Calculated properties

Calculations on a neutral N vacancy (site 2 of 5) in GaAl3N4 (space group P-1) (32-atom cell, from the pure elements) with DFT (PBEsol) (remark: doubtful: it relaxed to a cell whose proportions differ from the given one's by over 8%) yield a formation enthalpy of 5.6 eV.